Lu3PBi2 (space group P-3m1), -2.25% biaxial strain in the (0001) plane, other dimensions held by TASK → electronic density of states near the Fermi level (within about 0.2 eV) 0.160 states/eV per atom